Computed values

formula, space group, case, theory, remark, surface energy [J/m²]
SnIrHf, "F4̄3m, cubic", "(110) facet, 6.7 Å thick film", r2SCAN+SOC, doubtful: it includes the strain energy of another functional's geometry, 1.76
Ti6VRh5, Cmmm, "(010) surface, 19.3 Å film", GAM, doubtful: it includes the strain energy of another functional's geometry, 2.11
Ag₂SrTe₂, "P3̄m1, trigonal", "(101̄1) facet, 10.6 Å thick film", HSE06 hybrid DFT, -, 0.19
GaAg₂AuLa₄, "R3̄m, rhombohedral", "(101̄0) facet, 4.6 Å thick film", SG4, doubtful: it includes the strain energy of another functional's geometry, 1.00
TlSe-type thallium indium ditelluride, "I4/mcm, tetragonal", "(101) facet, 5.4 Å thick film", rev-vdW-DF2, doubtful: it includes the strain energy of another functional's geometry, 0.32
BiAu, "P6₃/mmc, hexagonal", "(101̄0) facet, 7.9 Å thick film", HSE06 hybrid DFT, doubtful: it includes the strain energy of another functional's geometry, 0.35
ordered In₀.₈Al₀.₂As₀.₄Sb₀.₆, "Imm2, orthorhombic", "(100) facet, 4.4 Å thick film", DFT-LDA, doubtful: it includes the strain energy of another functional's geometry, 0.53
strontium molybdate, "Cmcm, orthorhombic", "(100) facet, 7.6 Å thick film", GGA-PBEsol, -, 0.23
RuCrNb₂N₂, "P4mm, tetragonal", "(110) facet, 8.5 Å thick film", WC, doubtful: it includes the strain energy of another functional's geometry, 2.07
Mo₅Ti₃, "C2/m, monoclinic", "(010) facet, 9.0 Å thick film", r2SCAN meta-GGA, -, 2.49
SnCoRh₂, "I4/mmm, tetragonal", "(100) facet, 8.0 Å thick film", MS1, doubtful: it includes the strain energy of another functional's geometry, 1.88
SnHf₈, "I4/mmm, tetragonal", "(100) facet, 9.5 Å thick film", PET-OMat-S (machine-learned potential), -, 1.90
ordered PdSe₀.₅S₁.₅, "P2₁, monoclinic", "(100) facet, 5.8 Å thick film", MS-PBEl, doubtful: it includes the strain energy of another functional's geometry, 0.24
polonium, "R3̄m, rhombohedral", "(101̄1) facet, 13.1 Å thick film", HSE12, doubtful: it includes the strain energy of another functional's geometry, 0.22
Al₂GeTe, "I4̄2d, tetragonal", "(110) facet, 6.3 Å thick film", PET-OMat-S (machine-learned potential), -, 0.55
Au7Ag6, R-3m, "(10-11) surface, 9.3 Å film", vdW-DF-C09, doubtful: it includes the strain energy of another functional's geometry, 1.29
CuMo, "P4/mmm, tetragonal", "(110) facet, 7.2 Å thick film", PET-OMAD-S (machine-learned potential), -, 2.30
Ni₃PtCo, "I4mm, tetragonal", "(110) facet, 5.5 Å thick film", HISS, doubtful: it includes the strain energy of another functional's geometry, 1.04
AlCo₃Ti₂, "Cmmm, orthorhombic", "(100) facet, 4.1 Å thick film", r2SCAN meta-GGA, doubtful, 2.39
AgAuZr₂, "P4mm, tetragonal", "(110) facet, 7.4 Å thick film", BEEF-vdW, doubtful: it includes the strain energy of another functional's geometry, 1.51
ordered In₀.₂₅Al₀.₇₅As₀.₇₅Sb₀.₂₅, "R3m, rhombohedral", "(112̄0) facet, 10.4 Å thick film", GGA-PBEsol, -, 0.61
Ga₂Ag₇Au₂, "C2/m, monoclinic", "(110) facet, 9.3 Å thick film", HSE06 hybrid DFT, doubtful: it includes the strain energy of another functional's geometry, 0.79
CaRhP, I41md, "(110) surface, 10.2 Å film", DFT-LDA, doubtful: it includes the strain energy of another functional's geometry, 1.38
Ni₂PtSi₄, "R3̄m, rhombohedral", "(112̄0) facet, 3.7 Å thick film", DFT-LDA, doubtful: it includes the strain energy of another functional's geometry, 1.90